compound	space group	case	experiment	functional	remark	result
CuZnAlAs2	Pmmm, no. 47	-	-	DFT-LDA	-	density of states at the Fermi level 0.470 states/eV per atom
Ni4FePt3	I4/mmm, no. 139	-	-	DFT (PBE)	-	density of states at the Fermi level 1.144 states/eV per atom; largest spin moment on one atom 3.090 μB
HfN	Fm-3m	on the lattice of TiN	-	DFT (PBEsol)	-	density of states at the Fermi level 0.246 states/eV per atom; mean Fermi velocity 12.93 10⁵ m/s
MoTaS2Se2	P-6m2	on the lattice of MoReS2Se2	-	DFT (r2SCAN)	-	density of states at the Fermi level 0.433 states/eV per atom
RuNiGe2	P21, no. 4	at 4 GPa	-	DFT-LDA	-	density of states at the Fermi level 0.150 states/eV per atom
CoNiSi4	R-3m, no. 166	+1.5% strain applied along the [11-20] axis	-	optB88-vdW	-	density of states at the Fermi level 0.203 states/eV per atom
Mn2FeCo	P4/mmm, no. 123	+2% strain applied along the [001] axis	-	revPBE	-	density of states at the Fermi level 0.829 states/eV per atom; mean Fermi velocity 2.490 10⁵ m/s; spin polarisation near the Fermi level 80.55 %; largest spin moment on one atom 2.665 μB; energy relative to the unstrained cell 2.091 meV/atom; uniaxial stress, positive in tension 2.643 GPa
Ta2MoHg	Fm-3m, no. 225	-	-	DFT (PBEsol)	-	density of states at the Fermi level 0.323 states/eV per atom; mean Fermi velocity 2.813 10⁵ m/s
Pb2BiTaO6	P4/mmm, no. 123	-	-	DFT (PBEsol)	-	density of states at the Fermi level 0.194 states/eV per atom
Cu3CoNi2P3	Amm2, no. 38	biaxial ε_∥ = -1%, (010) plane	-	vdW-DF-C09	-	density of states at the Fermi level 0.504 states/eV per atom; energy relative to the unstrained cell 1.585 meV/atom; mean in-plane stress, positive in tension -2.135 GPa
ordered Hf0.25Ti0.75N	P4/mmm, no. 123	-	-	LAK	-	density of states at the Fermi level 0.417 states/eV per atom
Ta2NbN3	P-62m, no. 189	at 4 GPa	-	AM05	-	density of states at the Fermi level 0.123 states/eV per atom
RuNiAl2	P4/mmm	+1.2% uniaxial strain along [001]	-	LAK	-	density of states at the Fermi level 0.353 states/eV per atom; mean Fermi velocity 5.159 10⁵ m/s
NaCl-type copper(II) oxide	-	-	-	WC	-	density of states at the Fermi level 0.710 states/eV per atom; mean Fermi velocity 4.764 10⁵ m/s
MoSi2	Fm-3m	-	-	rSCAN	-	density of states at the Fermi level 0.756 states/eV per atom; mean Fermi velocity 4.342 10⁵ m/s
Sr2ZrVO6	P4/mmm, no. 123	biaxial ε_∥ = +4.5%, (001) plane	-	DFT (PBE)	-	density of states at the Fermi level 0.287 states/eV per atom; spin polarisation near the Fermi level 100 %; largest spin moment on one atom 0.807 μB; energy relative to the unstrained cell 49.25 meV/atom; mean in-plane stress, positive in tension 12.32 GPa
NbGeC2	P63mc, no. 186	at 6 GPa	-	AM05	doubtful	density of states at the Fermi level 0.407 states/eV per atom
Al4C2Ge	R3m, no. 160	at 6 GPa	-	DFT (PBE)	doubtful: the k-mesh, or the interpolation on it, may be too coarse	density of states at the Fermi level 0.266 states/eV per atom
Cu	Fm-3m	+3% uniaxial strain along [111]	-	PW91	-	density of states at the Fermi level 0.296 states/eV per atom; mean Fermi velocity 11.21 10⁵ m/s; energy relative to the unstrained cell 6.093 meV/atom; uniaxial stress, positive in tension 5.718 GPa
aluminum (Al)	Fm-3m, no. 225	-	shear modulus = 26 GPa (bulk), Young's modulus = 70 GPa (fcc), C11 = 105.6 GPa (single crystal, 298 K), C12 = 62 GPa (fcc, single crystal, 298 K)	WC	-	density of states at the Fermi level 0.408 states/eV per atom; mean Fermi velocity 14.32 10⁵ m/s; shear modulus (Hill average) 33.91 GPa; Young's modulus (Hill average) 89.76 GPa; elastic constant C11 126.7 GPa; elastic constant C12 63.93 GPa
ordered Ta0.5Nb0.5N	P-6m2, no. 187	at 3 GPa	-	r2SCAN+rVV10	-	density of states at the Fermi level 0.170 states/eV per atom; mean Fermi velocity 4.331 10⁵ m/s
BaSrTa2O6	Amm2, no. 38	-	-	DFT (PBEsol)	doubtful	density of states at the Fermi level 0.253 states/eV per atom
cobalt monoboride (CoB)	Cmcm, no. 63	-	-	PW91	-	density of states at the Fermi level 0.346 states/eV per atom; mean Fermi velocity 3.187 10⁵ m/s
FeNi3B4	Pm	+5.4% shear strain between [010] and [001]	-	DFT (PBEsol)	-	density of states at the Fermi level 0.434 states/eV per atom; spin polarisation near the Fermi level -7.83 %; largest spin moment on one atom 0.532 μB; energy relative to the unstrained cell 11.32 meV/atom; shear stress 8.581 GPa